Simulation summary

DFT-r2SCAN run on BaGa₂S₆Si [P1] finished: B_0 = 37 GPa
DFT-r2SCAN run on cubic perovskite CoO₃Sr finished: B_0 = 157 GPa
DFT-r2SCAN run on RhP3 [Im-3] finished: B_0 = 162 GPa
DFT-r2SCAN run on Ca₂O₄Ru [P2₁/c] finished: B_0 = 139 GPa
r2SCAN+rVV10 run on Ge₂Pd₃ [Cmcm] finished: B_0 = 159 GPa
DFT-r2SCAN run on Ba₂CdS₃ [Pnma] finished: B_0 = 45 GPa
DFT-r2SCAN run on FeHoRu [Imma] finished: B_0 = 136 GPa
r2SCAN+rVV10 run on O₃Rb₂Sn [Cmcm] finished: B_0 = 54 GPa
DFT-r2SCAN run on Cd₃Mg₂S₄Te [Cmc2₁] finished: B_0 = 54 GPa
DFT-r2SCAN run on AgGaSe₃Zn [C222₁] finished: B_0 = 61 GPa
DFT-r2SCAN run on V₄C₃H [R-3m] finished: B_0 = 274 GPa
r2SCAN+rVV10 run on Hf2Sb3Te [Cm] finished: B_0 = 85 GPa
DFT-r2SCAN run on AsPt [P-3m1] finished: B_0 = 132 GPa
DFT-PBEsol run on BiGa₂Sb [I-42d] finished: B_0 = 46 GPa
DFT-r2SCAN run on Co₂Mg₃Tb₂ [Cmmm] finished: B_0 = 51 GPa
r2SCAN+rVV10 run on Na2N2F [R-3m] finished: B_0 = 46 GPa